* near-interface Si dangling bond with three C back-bonds at SiO₂/4H-SiC(11̄00), 0.2 Å into the 4H-SiC from interface 1, total charge 0, reaction: Si• + HF → Si-F + H: LC-ωPBE (remark: one path at one site in one model; the released atom ends up bonded, not free; a higher saddle may be missing; the products have a lower arrangement; not checked against measurements) reverse barrier 0.82 eV